DFT results

When orthorhombic MgZrRh intermetallic (space group Pnma, No. 62) is calculated with r²SCAN, the elastic stiffness C11 is 154 GPa, the elastic stiffness C12 is 77.1 GPa, the elastic stiffness C13 is 80.8 GPa, the elastic stiffness C22 is 184 GPa, the elastic stiffness C23 is 89.1 GPa and the elastic stiffness C33 is 189 GPa. When orthorhombic Mg3Pt3Al intermetallic (space group Cmmm, No. 65) is calculated with r²SCAN, the first-neighbor distance r(Pt–Al) is 2.55 Å and the first-neighbor distance r(Mg–Pt) is 2.67 Å. When monoclinic C11H17CoNO7S2 (space group C2/c, No. 15) is calculated with r2SCAN+rVV10, the average Bader volume of N is 11.4 Å³, the average Bader volume of H is 5.6 Å³, the average Bader volume of Co is 9.2 Å³, the average Bader volume of C is 9.9 Å³, the average Bader volume of O is 16.4 Å³ and the average Bader volume of S is 14.2 Å³. When VW2Mo (space group Immm) is calculated with r²SCAN, the bulk elastic modulus is 279 GPa. We ran r²SCAN on hexagonal Y2ScMg6 intermetallic (space group P6/mmm, No. 191) and found that its Y-4d N(EF) per eV per Y atom is 1.29 and its Sc-3d N(EF) per eV per Sc atom is 1.89. When hexagonal magnesium iridium zinc boride Mg3Ir3Zn2B (space group P-62m, No. 189) is calculated with r²SCAN, the density of electronic states at εF is 0.17 per eV per atom. When tetragonal chromium tin molybdenum oxide CrSnMoO6 (space group P42nm, No. 102) is calculated with r2SCAN+U, the convex hull distance ΔE_hull is 15 meV per atom, the crystal density is 6.03 g/cc and the formation energy per atom including spin-orbit coupling is -2.078 eV/atom. When La4IrSe3 (space group Cmmm) is calculated with r2SCAN+rVV10, the theoretical energy band gap is 0.00 eV. When Sc3CoCu2 (space group Cmmm) is calculated with r²SCAN, the plasma frequency ωp is 3.95 eV, the RMS Fermi velocity is 3.97 ×10⁵ m/s, the product of resistivity and mean free path is 13.5 ×10⁻¹⁶ Ω m², the ħω_p,min is 2.94 eV, the maximum plasma frequency is 4.79 eV and the ρλ along the most favorable axis is 10.1 ×10⁻¹⁶ Ω m². When trigonal BrCa6I2N3 (space group P-3m1, No. 164) is calculated with r²SCAN, the magnitude of e²qQ/h at the Br site is 61.0 MHz and the highest nuclear quadrupole resonance frequency of bromine is 30.5 MHz. We ran r²SCAN on tetragonal barium iridium oxide Ba3IrO7 (space group P4/mbm, No. 127) and found that its Ba-5d N(EF) per eV per Ba atom is 0.053, its Ir-5d N(EF) per eV per Ir atom is 0.97 and its O-2p N(EF) per eV per O atom is 0.41. When trigonal zinc niobium fluoride ZnNbF6 (space group P312, No. 149) is calculated with r²SCAN, the convex hull distance ΔE_hull is 29 meV per atom, the E_coh is 4.63 eV/atom and the crystal density is 4.36 g/cc.